First-principles data

According to SevenNet-0+D3(BJ) (machine-learned potential), the (11-20) face of ZnCdS2 (No. 156) (t_film = 7.9 Å) has a surface energy per unit area of 0.55 J m-2.

According to r2SCAN+D3(BJ), the (11-20) face of Cd2HgS2Se (No. 156) (t_film = 8.4 Å) (remark: doubtful: it includes the strain energy of another functional's geometry) has a surface energy per unit area of 0.45 J m-2.

At the PET-OMat-S (machine-learned potential) level, the (010) face of GeSi2N4 (No. 11) (t_film = 4.4 Å) shows a surface energy per unit area of 2.51 J m-2.

According to PBE, the (010) face of iridium ditelluride (No. 12) (t_film = 6.0 Å) (remark: doubtful: it includes the strain energy of another functional's geometry) has a surface energy per unit area of 0.97 J m-2.

According to PET-MAD-S 1.6 (machine-learned potential), the (110) face of TaHfC2 (No. 123) (t_film = 6.8 Å) has a surface energy per unit area of 1.74 J m-2.

At the EAM (force field) level, the (110) face of Heusler AlCu2Zr (t_film = 8.7 Å) shows a surface energy per unit area of 1.64 J m-2.

At the PBEsol level, the (11-20) face of AlGaP2 (No. 156) (t_film = 3.9 Å) (remark: doubtful: it includes the strain energy of another functional's geometry) shows a surface energy per unit area of 0.76 J m-2.

At the r2SCAN level, the (001) face of GaV4S8 (No. 216) (t_film = 14.4 Å) (remark: doubtful: it includes the strain energy of another functional's geometry) shows a surface energy per unit area of 0.36 J m-2.